Simulation summary

The (100) facet of Ag1 Si2 Sr1 Zn1 (I4̄m2, #119) (t_film = 8.5 Å) was studied in HSE03, where its DOS within ~0.2 eV of E_F equals 0.316 states/eV per atom.
Within r2SCAN, the (10-10) surface of LaNi2Ga (P63/mmc) (3.6 Å film) is found to have a DOS within ~0.2 eV of E_F of 0.796 states/eV per atom.
An isolated sheet of Bi1 Cu1 Zn1 (Cmcm, #63) (number of layers: 1) was studied in rVV10, where its DOS within ~0.2 eV of E_F equals 0.265 states/eV per atom.
Within PBEsol, a (10-10) film of La6GaSb2 (about 15 Å thick (on the ordered crystal's own axes), with Y for the outermost La) is found to have a DOS within ~0.2 eV of E_F of 1.440 states/eV per atom.